We ran r2SCAN on interfacial B in the Rh(111)/N-TiN(111) coincidence interface (N-terminated TiN) (most stable interstitial site, one solute atom per 1.00 nm², matched at 16:13 surface cells, rotated by 13.9°, TiN strained by -0.4% and -0.4%) (remark: not checked against measurements; an idealized interface, with no sites tried inside the TiN) and found that its segregation energy from an interstitial site in bulk Rh (negative if bound) is -0.16 eV.
When B at the Σ3 (111)[1-10] symmetric tilt grain boundary in fcc Rh (substituting for Rh 0.7 Å from the boundary plane, one solute atom per 0.75 nm²) is calculated with r2SCAN (remark: this method missed its lab check; the solute relaxes over 1 Å off that site), the segregation energy from an interstitial site in bulk Rh (negative if bound) is 1.21 eV.